Relaxed structures from a DFT study of NH2 adsorbed on Rh(111) precovered with 9.9 CO per nm²

They can include metastable forms and reference structures, such as a clean host or a free molecule. Learned potentials proposed many of the starting structures, and made any amorphous part.

A slab (C10H2NO10Rh64), relaxed in rev-vdW-DF2 with the first 32 atoms held:
87
Lattice="10.7803 0 0 -5.3901 9.336 0 0 0 22.5" pbc="T T F"
Rh 0 1.556 6
Rh 2.695 1.556 6
Rh 5.39 1.556 6
Rh 8.085 1.556 6
Rh -1.347 3.89 6
Rh 1.347 3.89 6
Rh 4.043 3.89 6
Rh 6.738 3.89 6
Rh -2.695 6.224 6
Rh 0 6.224 6
Rh 2.695 6.224 6
Rh 5.39 6.224 6
Rh -4.043 8.558 6
Rh -1.348 8.558 6
Rh 1.348 8.558 6
Rh 4.043 8.558 6
Rh 1.347 0.778 8.2
Rh 4.043 0.778 8.2
Rh 6.738 0.778 8.2
Rh 9.433 0.778 8.2
Rh 0 3.112 8.2
Rh 2.695 3.112 8.2
Rh 5.39 3.112 8.2
Rh 8.085 3.112 8.2
Rh -1.347 5.446 8.2
Rh 1.347 5.446 8.2
Rh 4.043 5.446 8.2
Rh 6.738 5.446 8.2
Rh -2.695 7.78 8.2
Rh 0 7.78 8.2
Rh 2.695 7.78 8.2
Rh 5.39 7.78 8.2
Rh 5.382 4.674 10.346
Rh 2.694 0.015 10.39
Rh 5.388 0.008 10.383
Rh 8.069 0.001 10.366
Rh 10.775 0.001 10.352
Rh -1.347 2.332 10.351
Rh 1.341 2.334 10.358
Rh 4.044 2.329 10.374
Rh 6.731 2.333 10.38
Rh -2.695 4.678 10.373
Rh 0.003 4.673 10.393
Rh 2.685 4.675 10.375
Rh -4.035 7.001 10.371
Rh -1.351 7.003 10.386
Rh 1.351 7.002 10.38
Rh 4.037 7.005 10.378
Rh -0.018 1.552 12.472
Rh 4.083 3.914 12.52
Rh -1.351 3.867 12.65
Rh 6.754 3.89 12.64
Rh 0.004 6.227 12.648
Rh 2.699 6.209 12.649
Rh 5.399 6.245 12.645
Rh -4.065 8.565 12.645
Rh -1.348 8.562 12.645
Rh 1.338 8.554 12.641
Rh 2.658 1.585 12.71
Rh 5.375 1.57 12.666
Rh 8.103 1.56 12.65
Rh 1.355 3.849 12.715
Rh -2.696 6.226 12.66
Rh 4.05 8.576 12.668
C 5.355 4.657 14.013
C 8.133 0.037 14.088
C 8.107 3.076 14.106
C -0.083 4.673 14.074
C -0.012 7.788 14.104
C 5.355 7.856 14.115
C -2.73 9.271 14.07
N 2.094 2.768 14.289
C 5.311 1.581 14.514
C -2.745 6.208 14.516
C 2.666 6.165 14.499
H 1.393 2.36 14.921
H 2.827 3.194 14.87
O 5.251 4.594 15.192
O 8.09 0.022 15.265
O 8.082 3.089 15.283
O -0.061 4.66 15.256
O -0.006 7.793 15.281
O 5.367 7.822 15.291
O -2.735 9.294 15.252
O 2.645 6.124 15.646
O 5.259 1.587 15.661
O -2.771 6.195 15.661

A slab (C10H2NO10Rh64), relaxed in rev-vdW-DF2 with the first 32 atoms held:
87
Lattice="10.7803 0 0 -5.3901 9.336 0 0 0 22.5" pbc="T T F"
Rh 0 1.556 6
Rh 2.695 1.556 6
Rh 5.39 1.556 6
Rh 8.085 1.556 6
Rh -1.347 3.89 6
Rh 1.347 3.89 6
Rh 4.043 3.89 6
Rh 6.738 3.89 6
Rh -2.695 6.224 6
Rh 0 6.224 6
Rh 2.695 6.224 6
Rh 5.39 6.224 6
Rh -4.043 8.558 6
Rh -1.348 8.558 6
Rh 1.348 8.558 6
Rh 4.043 8.558 6
Rh 1.347 0.778 8.2
Rh 4.043 0.778 8.2
Rh 6.738 0.778 8.2
Rh 9.433 0.778 8.2
Rh 0 3.112 8.2
Rh 2.695 3.112 8.2
Rh 5.39 3.112 8.2
Rh 8.085 3.112 8.2
Rh -1.347 5.446 8.2
Rh 1.347 5.446 8.2
Rh 4.043 5.446 8.2
Rh 6.738 5.446 8.2
Rh -2.695 7.78 8.2
Rh 0 7.78 8.2
Rh 2.695 7.78 8.2
Rh 5.39 7.78 8.2
Rh 5.382 4.674 10.346
Rh 2.694 0.015 10.39
Rh 5.388 0.009 10.383
Rh 8.069 0.001 10.366
Rh 10.775 0.001 10.353
Rh -1.347 2.332 10.351
Rh 1.341 2.334 10.358
Rh 4.044 2.329 10.374
Rh 6.731 2.333 10.38
Rh -2.695 4.678 10.373
Rh 0.003 4.673 10.393
Rh 2.686 4.674 10.376
Rh -4.035 7.001 10.371
Rh -1.351 7.003 10.386
Rh 1.352 7.002 10.38
Rh 4.037 7.005 10.378
Rh -0.018 1.553 12.473
Rh 4.083 3.914 12.521
Rh 8.104 1.56 12.65
Rh -1.349 3.866 12.649
Rh 6.755 3.889 12.639
Rh 0.005 6.227 12.648
Rh 2.7 6.209 12.649
Rh 5.399 6.244 12.643
Rh -4.065 8.564 12.646
Rh -1.348 8.562 12.644
Rh 1.339 8.554 12.642
Rh 2.658 1.584 12.712
Rh 5.375 1.571 12.666
Rh 1.356 3.849 12.716
Rh -2.696 6.226 12.66
Rh 4.05 8.575 12.668
C 5.361 4.66 14.012
C 8.13 0.035 14.087
C 8.11 3.075 14.106
C -0.08 4.672 14.074
C -0.01 7.788 14.104
C 5.358 7.868 14.116
C -2.729 9.273 14.07
N 2.094 2.768 14.29
C 5.313 1.582 14.514
C -2.743 6.208 14.516
C 2.669 6.164 14.499
H 1.392 2.361 14.921
H 2.826 3.194 14.873
O 5.255 4.598 15.191
O 8.089 0.022 15.265
O 8.086 3.087 15.283
O -0.058 4.659 15.257
O -0.006 7.792 15.281
O 5.367 7.827 15.292
O -2.733 9.296 15.253
O 2.649 6.121 15.646
O 5.263 1.588 15.661
O -2.769 6.195 15.661

A slab (C10H2NO10Rh64), relaxed in rev-vdW-DF2 with the first 32 atoms held:
87
Lattice="10.7803 0 0 -5.3901 9.336 0 0 0 22.5" pbc="T T F"
Rh 0 1.556 6
Rh 2.695 1.556 6
Rh 5.39 1.556 6
Rh 8.085 1.556 6
Rh -1.347 3.89 6
Rh 1.347 3.89 6
Rh 4.043 3.89 6
Rh 6.738 3.89 6
Rh -2.695 6.224 6
Rh 0 6.224 6
Rh 2.695 6.224 6
Rh 5.39 6.224 6
Rh -4.043 8.558 6
Rh -1.348 8.558 6
Rh 1.348 8.558 6
Rh 4.043 8.558 6
Rh 1.347 0.778 8.2
Rh 4.043 0.778 8.2
Rh 6.738 0.778 8.2
Rh 9.433 0.778 8.2
Rh 0 3.112 8.2
Rh 2.695 3.112 8.2
Rh 5.39 3.112 8.2
Rh 8.085 3.112 8.2
Rh -1.347 5.446 8.2
Rh 1.347 5.446 8.2
Rh 4.043 5.446 8.2
Rh 6.738 5.446 8.2
Rh -2.695 7.78 8.2
Rh 0 7.78 8.2
Rh 2.695 7.78 8.2
Rh 5.39 7.78 8.2
Rh 5.388 0.003 10.348
Rh 0.006 0.002 10.406
Rh 2.691 0.001 10.364
Rh 8.098 0.003 10.379
Rh 1.342 2.341 10.38
Rh 4.038 2.342 10.36
Rh 6.742 2.343 10.38
Rh 9.426 2.34 10.369
Rh -2.692 4.681 10.405
Rh 0.003 4.665 10.379
Rh 2.684 4.665 10.381
Rh 5.389 4.662 10.363
Rh -1.35 7 10.363
Rh 1.344 7.008 10.36
Rh 4.033 7.008 10.365
Rh 6.725 7.004 10.361
Rh 5.34 6.196 12.533
Rh -1.341 8.566 12.468
Rh 0.015 1.544 12.642
Rh 8.085 1.554 12.627
Rh -1.349 3.911 12.643
Rh 4.037 3.885 12.646
Rh 2.689 6.223 12.637
Rh 2.706 1.54 12.651
Rh 5.388 1.539 12.669
Rh 1.345 3.891 12.667
Rh 6.729 3.908 12.652
Rh -0.01 6.24 12.654
Rh -2.712 6.265 12.729
Rh -4.013 8.527 12.71
Rh 4.054 8.543 12.673
Rh 1.331 8.568 12.651
C 4.063 5.464 14.048
C 6.643 0.73 14.116
C 1.359 0.879 14.098
C 4.051 2.259 14.092
C 9.415 2.334 14.059
C -1.27 5.434 14.103
C 1.293 7.044 14.08
N -3.409 7.381 14.296
C 1.382 3.921 14.521
C 6.747 3.954 14.503
C 4.093 8.549 14.521
H 6.642 6.961 14.886
H -2.705 7.797 14.92
O 9.411 2.327 15.239
O 4.16 5.527 15.225
O 1.366 0.834 15.277
O 6.697 0.751 15.29
O 4.047 2.3 15.27
O -1.297 5.454 15.283
O 1.33 7.03 15.258
O 1.411 3.937 15.667
O 6.768 3.988 15.65
O 4.134 8.551 15.669

A slab (C10H2NO10Rh64), relaxed in rev-vdW-DF2 with the first 32 atoms held:
87
Lattice="10.7803 0 0 -5.3901 9.336 0 0 0 22.5" pbc="T T F"
Rh 0 1.556 6
Rh 2.695 1.556 6
Rh 5.39 1.556 6
Rh 8.085 1.556 6
Rh -1.347 3.89 6
Rh 1.347 3.89 6
Rh 4.043 3.89 6
Rh 6.738 3.89 6
Rh -2.695 6.224 6
Rh 0 6.224 6
Rh 2.695 6.224 6
Rh 5.39 6.224 6
Rh -4.043 8.558 6
Rh -1.348 8.558 6
Rh 1.348 8.558 6
Rh 4.043 8.558 6
Rh 1.347 0.778 8.2
Rh 4.043 0.778 8.2
Rh 6.738 0.778 8.2
Rh 9.433 0.778 8.2
Rh 0 3.112 8.2
Rh 2.695 3.112 8.2
Rh 5.39 3.112 8.2
Rh 8.085 3.112 8.2
Rh -1.347 5.446 8.2
Rh 1.347 5.446 8.2
Rh 4.043 5.446 8.2
Rh 6.738 5.446 8.2
Rh -2.695 7.78 8.2
Rh 0 7.78 8.2
Rh 2.695 7.78 8.2
Rh 5.39 7.78 8.2
Rh 5.385 4.68 10.344
Rh 2.688 0.017 10.389
Rh 5.387 0.01 10.377
Rh 8.078 0.002 10.37
Rh 10.773 0.003 10.357
Rh 1.345 2.335 10.359
Rh 4.044 2.328 10.371
Rh 6.731 2.332 10.375
Rh 9.427 2.332 10.353
Rh -2.692 4.681 10.376
Rh 0.005 4.667 10.391
Rh 2.681 4.678 10.378
Rh -4.036 7.009 10.368
Rh -1.351 7 10.381
Rh 1.352 6.999 10.376
Rh 4.041 7.011 10.376
Rh -0.017 1.551 12.52
Rh 4.074 3.909 12.52
Rh 8.073 1.576 12.645
Rh -1.356 3.875 12.65
Rh 6.751 3.894 12.632
Rh 0.004 6.223 12.644
Rh 2.726 6.223 12.649
Rh 5.396 6.233 12.585
Rh -1.341 8.562 12.621
Rh 1.328 8.554 12.63
Rh 2.681 1.603 12.707
Rh 5.372 1.577 12.675
Rh 1.351 3.851 12.718
Rh -2.725 6.244 12.661
Rh -4.049 8.566 12.679
Rh 4.029 8.566 12.694
C -0.019 0.062 14.015
C 5.353 4.671 13.975
C 7.935 0.046 14.077
C 8.139 3.074 14.105
C -0.085 4.686 14.077
C -0.01 7.737 14.095
C -2.59 9.274 14.069
N 2.095 2.769 14.292
C 5.307 1.633 14.522
C 2.747 6.249 14.501
C -2.847 6.267 14.514
H 1.4 2.339 14.919
H 2.816 3.209 14.878
O -0.001 0.284 15.179
O 5.261 4.678 15.159
O -2.586 9.29 15.25
O 7.929 0.03 15.254
O 8.098 3.095 15.281
O -0.061 4.676 15.259
O -0.018 7.757 15.271
O 2.74 6.244 15.649
O 5.253 1.673 15.668
O -2.907 6.268 15.659
